Computed values

Formula & Symmetry & Theory & Lowest optical phonon at the zone centre (negative if imaginary) [cm⁻¹] \\
\hline
Nb2Mo3 & C2/m & PET-OMat-S (machine-learned potential) & 142.9 \\
Pb$_{2}$SSe$_{2}$Sn$_{2}$Te & No. 25 & PET-MAD-S 1.6 (machine-learned potential) & -68.18 \\
Ca$_{2}$HfNbSb$_{4}$ & No. 10 & MACE-MPA-0 (machine-learned potential) & 23.03 \\
K$_{2}$LiP & No. 160 & HSEsol & 115.1 \\